compound	symmetry	case	method	remark	result
Ir<sub>3</sub>LaB<sub>2</sub>	P6/mmm	geometry optimized at the r²SCAN level	r²SCAN + Boltzmann transport with a constant relaxation time	this method missed its lab check on Hall coefficients for a constant mean free path; so anisotropic that a polycrystal's value can lie far from the mean	ordinary R<sub>H</sub> at 295 K (H ∥ a, low-field limit, negative if electron-like) 4.51 ×10⁻¹⁰ m³/C; weak-field ordinary Hall constant at 295 K for a c-axis field (positive if hole-like) 5.19 ×10⁻¹⁰ m³/C; 295 K ordinary Hall coeff. (low field, avg. over directions, − for electrons, + for holes) 4.74 ×10⁻¹⁰ m³/C
9R Li	R-3m	-	RPBE + Boltzmann transport	-	electrical resistivity due to phonon scattering at 295 K, current along a 9.65 μΩ-cm; ρ<sub>ph</sub> along the c axis at 295 K 9.15 μΩ-cm; direction-averaged phonon-limited resistivity at 295 K 9.48 μΩ-cm